DFT results

When a neutral Au-on-In antisite in Ca3AuIn3Ge2 (P31m) (27-atom cell) is calculated with MS1, the density of states N(E) averaged over approximately E_F ± 0.4 eV is 0.257 states/eV per atom.

When Pb7Sn2 (P-31m, #162) is calculated with HSE, the density of states N(E) averaged over approximately E_F ± 0.4 eV is 0.430 states/eV per atom.

When Au2Ag2GaSn7 (Cm, #8) (close dopant pair) is calculated with r²SCAN, the density of states N(E) averaged over approximately E_F ± 0.4 eV is 0.383 states/eV per atom.

When Cu substituting for Fe in NpFe2Si2 (I4/mmm) (1 in 10) is calculated with mBEEF (remark: doubtful: the cells may be in different spin or electronic states, so their differences needn't come from the stated change), the density of states N(E) averaged over approximately E_F ± 0.4 eV is 0.941 states/eV per atom, the spin polarization P close to the Fermi level is 35.59 %, the total magnetization of the cell is 12.64 μB and the maximum local spin moment is 3.223 μB.

When Y2Ir3Rh (R-3m, #166) is calculated with PBEsol+SOC, the density of states N(E) averaged over approximately E_F ± 0.4 eV is 0.741 states/eV per atom.

We ran r2SCAN+rVV10 on a neutral V-on-W antisite (next to 3 S and 3 Se) in WVS2Se2 (P3m1) (36-atom cell) and found that its density of states N(E) averaged over approximately E_F ± 0.4 eV is 0.279 states/eV per atom, its spin polarization P close to the Fermi level is -24.15 %, its total magnetization of the cell is 6.168 μB and its maximum local spin moment is 1.002 μB.

When Y3ScO (Pm-3m, #221) is calculated with HSE, the density of states N(E) averaged over approximately E_F ± 0.4 eV is 0.993 states/eV per atom.

When Ir-site Zn (ZnIr) in Mo3Ir (Pm-3n, #223) (on 1 of 8 sublattice sites) is calculated with SOGGA, the density of states N(E) averaged over approximately E_F ± 0.4 eV is 0.977 states/eV per atom.